Compound; Space group; System; Functional; Remark; Result
amorphous In-Ga-O with In:Ga = 1:5; -; Ga atom (bonded to 4 O at 1.85 to 1.88 Å), quenched structure 3, no defects; LAK on r²SCAN geometries; "such values missed their lab check; a learned potential made the glass"; quadrupole coupling C_Q of ⁷¹Ga -10.3 MHz
RuSi; Pm-3m; Au migration by the vacancy mechanism, on Ru's site, paired with a vacancy of Ru, rich limits set by the pure elements or spontaneous vacancies, ignoring other compounds; optB86b-vdW on r²SCAN geometries; "the same calculation in r2SCAN missed its lab check; may not be converged with the cell's size; an upper bound; diffusion in real samples may be far faster"; "activation energy of diffusion with equilibrium vacancies (Ru-rich) 4.52 eV; activation energy of diffusion with equilibrium vacancies (Si-rich) 3.92 eV"
cleavage of the B–O bond in the borosilicate glass model cluster B(OH)2-OSi(OH)3 by aqueous HF; -; 1 M etchant, no further explicit water, associative path; ωB97M-V/SMD//B3LYP-D4; this method missed its lab check; "Gibbs energy barrier at 25 °C (largest rise from the reactants or any minimum reached first) 101.9 kJ/mol; log10 of the Eyring rate per bond in s⁻¹ (25 °C, 1 mol/L of etchant) -5.1; log10 of the second-order Eyring rate constant per bond in L mol⁻¹ s⁻¹ (25 °C, dilute limit) -5.1"
rearranged form of amorphous InGaZnO4 with OH, then modified (OH replaced by Cl: 3.4 per nm²); -; recoil ejection of InCl from the surface, kick along the outward normal to the group InCl as a whole, which has 4 In-O bonds to the surface and whose In lies 1.89 Å below the highest atom, 1.16 nm² cell at 0 K, one trajectory after a recoil of 14.02 eV, the departing fragment being the kicked atoms with any ligands that hung on them, less any that have broken away; r²SCAN molecular dynamics; a learned potential made the glass; "magnetic moment within the departing fragment's atomic spheres (at 13.3 fs) 0.00 μB; magnetic moment within the departing fragment's atomic spheres (at 25.3 fs) 0.00 μB; magnetic moment within the departing fragment's atomic spheres (at 40.3 fs) 0.00 μB; magnetic moment within the departing fragment's atomic spheres (at 55.3 fs) 0.00 μB; magnetic moment within the departing fragment's atomic spheres (at 73.3 fs) 0.00 μB; magnetic moment within the departing fragment's atomic spheres (at 95.8 fs) 0.33 μB"
Sn-alloyed polar Pca2₁ HfO2 with Sn on 6.25% of cation sites; -; in-plane cell vectors of the polar phase's (001) plane scaled by +2% biaxial strain, own orientation of lowest energy, one special quasi-random Hf30Sn2O64 cell; LDA; not checked against measurements; energy relative to the polar Pca21 film -12.5 meV per formula unit
sixth transition state in the aqueous cleavage of the Si-N bond of Si(OSiH3)(NH2)2-NHSiH3 (a cluster model of silicon oxynitride) by H3PO4 with H3O⁺; -; "3 further explicit waters, etchant at 1 mol/L, its parts already together, associative path; at this point: Si-O forms"; B3LYP-D4/C-PCM; -; "Si-N distance (bond to the leaving group) 1.900 Å; magnitude of the imaginary frequency 45 cm-1; Si-O distance (forming bond) 2.925 Å; angle between the forming bond and the bond to the leaving group 86 degrees"
amorphous Ga-Zn oxide (Ga:Zn = 1:1); -; "O atom (bonded to 1 Ga and 2 Zn; 3.92 Å from the defect) at interstitial H (charge -1; as a hydroxyl; nearest metals Zn at 2.2 Å, Zn at 2.3 Å, Zn at 2.4 Å, Zn at 2.5 Å and Zn at 2.8 Å)"; HSE06 on r²SCAN geometries; "such values missed their lab check; a learned potential made the glass; metals trap two of the electrons; includes a lasting rearrangement of the glass"; quadrupole coupling C_Q of ¹⁷O 3.31 MHz
hexagonal Ru; #194; randomly placed W atoms on Ru sites, 12.0 for every 100 atomic sites of the perfect crystal; PBEsol; -; "density 13.6 g/cm³; volume change from the perfect crystal with as many sites (uncertain by 0.5 points or more) 2.0 %"
P63mc 4H-SiC with 6.25% Mn occupancy of the C sublattice (3.0×10²¹ cm⁻³); -; periodic dopant array (neutral), hexagonal site, first shell 4 Si, lattice not relaxed for doping (undoped r2SCAN), Cs point group at the site, without SOC; r2SCAN; "not checked against measurements; another form is close in energy, and other methods may prefer it"; "mean energy of the majority-spin Mn d level in the conduction band (above the valence band edge) 3.65 eV; bottom of the majority-spin Mn d level in the conduction band (above the valence band edge) 2.45 eV; top of the majority-spin Mn d level in the conduction band (above the valence band edge) 5.42 eV; filling of the majority-spin Mn d level in the conduction band 0.0 %; share on Mn of the majority-spin Mn d level in the conduction band 39 %"
HO2⁻-mediated cleavage of the Si-N bond of the silicon nitride cluster model Si(NHSiH3)(NH2)2-NHSiH3 in water, the O-O bond of HO2⁻ staying intact; -; 3 additional explicit water molecules, 1 M etchant, associative mechanism; LC-ωPBE-D3(BJ)/SMD//B3LYP-D4; "this method missed its lab check; the change with temperature is unreliable; ωB97M-V's Si-N barriers are far below those from measured etch rates"; log10 of the Eyring rate per bond in s⁻¹ (80 °C, 1 mol/L of etchant) 2.7
amorphous In-Zn-O with In:Zn = 1:2; -; "O atom (neighbours In at 2.05 Å (which has 4 O), In at 2.20 Å (6 O), In at 2.45 Å (6 O), In at 2.49 Å (6 O); 2.19 Å from the defect) at an O vacancy (charge +2; the missing O was bonded to 2 In and 2 Zn; nearest metals In at 2.2 Å, Zn at 2.2 Å, In at 2.3 Å, Zn at 2.8 Å and Zn at 3.4 Å)"; r²SCAN with half a core hole; "such values missed their lab check; a learned potential made the glass"; "shift of the onset of the O K-edge absorption (relative to the same atom without the defect) -0.84 eV; shift of the centroid of the O K-edge absorption (relative to the same atom without the defect) -0.54 eV"
a-InGaZnO (In:Ga:Zn = 2:3:1); -; O atom (neighbours Ga at 1.87 Å (which has 4 O), In at 2.20 Å (6 O), Zn at 2.22 Å (5 O), In at 2.24 Å (6 O)), quenched structure 7, no defects; HSE06 ΔSCF on r²SCAN geometries; "not checked against measurements; a learned potential made the glass"; core-level O 1s binding-energy shift (relative to its element's mean in the defect-free film) -0.12 eV
beta-Ga2O3; -; Be_Ga center, charge 0, spin 1/2, on the Ga site with 4 O at a mean 1.84 Å, about Cs symmetry, nucleus: Ga with 6 O at 1.94 to 2.09 Å, 4.19 Å from the atom with the most spin, mean of 2 alike; DD-PBE0 on HSE06 geometries; the isotropic part lacks core polarization; "isotropic ⁶⁹Ga hyperfine coupling a -2.94 MHz; axial ⁶⁹Ga hyperfine coupling b (A∥ = a + 2b) 0.22 MHz"
GaN; -; W_Ga center, charge +2, spin 1/2, about Cs symmetry, nucleus: Ga with 4 N at 1.92 to 2.01 Å, 3.23 Å from the atom with the most spin; HSE06; the isotropic part lacks core polarization; "isotropic ⁶⁹Ga hyperfine coupling a 132 MHz; axial ⁶⁹Ga hyperfine coupling b (A∥ = a + 2b) 6.94 MHz"
the reaction CH2CHC* → CHCHC* + H* on Si/Ti-terminated Ti5Si3(0001); -; -; r²SCAN+rVV10//rev-vdW-DF2; "the same calculation in rev-vdW-DF2 missed its lab check; run without spin, with rev-vdW-DF2's change with spin added; the program warned about an electronic state"; activation barrier from the adsorbed reactant 0.78 eV
reaction Me-amd* → CH3NC(CH2)NCH3* + H* on Al/Cu-terminated θ-CuAl2(101); -; Me-amd: N,N'-dimethylacetamidinate; RPBE//rev-vdW-DF2; not checked against measurements; reaction energy (each species adsorbed separately) 0.84 eV